Calculated properties

The neutral Zn vacancy (12-fold site) in Zn$_{10}$Cu$_{2}$Sc [P$\bar{1}$, no. 2] (26 atoms/cell) was studied in HSE06, where its DOS near E$_{F}$ (about ±0.4 eV) equals 0.320 states/eV per atom.
AgLa$_{2}$Si$_{3}$ [Fmmm, no. 69] was studied in r2SCAN, where its a equals 8.416 Å, its lattice parameter b equals 8.896 Å and its lattice parameter c equals 14.51 Å.
In$_{2}$Mg$_{4}$LiNaSe$_{8}$ [Pm, no. 6] was studied in r2SCAN, where its effective mass of electrons equals 0.20 m₀.
Al$_{5}$CuPtSr [Imm2, no. 44] was studied in r2SCAN, where its a equals 4.079 Å, its lattice parameter b equals 7.291 Å and its lattice parameter c equals 9.903 Å.
Within WC, GaHfSc$_{2}$ [P4/mmm, no. 123] is found to have a calculated E$_{gap}$ of 0.00 eV.
A freestanding sheet of Hf$_{2}$TiS$_{6}$ [P$\bar{3}$1m, no. 162] (2-layer stack) was studied in HSE06, where its ionization potential (IP) equals 6.73 eV.
Within r2SCAN+rVV10, Sc2S2BrI [Pmm2] is found to have a directionally averaged hole effective mass (harmonic mean) of 0.490 m₀.
Within PBEsol, a Ga substitutional on Hg in HgGeSe [P3m1, no. 156] (16.7% Ga doping) is found to have an a of 3.830 Å, a lattice parameter c of 5.343 Å, an average distance from the dopant site to its 6 nearest neighbors of 2.869 Å and a relative change in volume per atom of -2.918 %.
Within r2SCAN, Pt$_{4}$Rh$_{5}$CuRu$_{10}$ [Cm, no. 8] (middle pair) is found to have a shortest Cu···Cu pair distance d$_{min}$ of 6.802 Å.
Neutral As on the Zn site in ZnCaAsH [R$\bar{3}$m, no. 166] (56 atoms/cell) was studied in r2SCAN, where its average outward movement of the atoms coordinating the defect site equals 1.088 Å and its maximum change in position of a host atom equals 1.088 Å.
A Sn substitutional on As in Th3P4-type Pa$_{3}$As$_{4}$ (1/16 substitution) was studied in r2SCAN, where its DOS near E$_{F}$ (about ±0.4 eV) equals 1.681 states/eV per atom.
Cu2ZnSnSe4 [Fmm2] was studied in HSE12, where its calculated E$_{gap}$ equals 0.98 eV. Measurements on Cu2ZnSnSe4 (kesterite, I-4) find a band gap of 1.05 eV (direct, at zone centre, diffuse reflectance and transmission).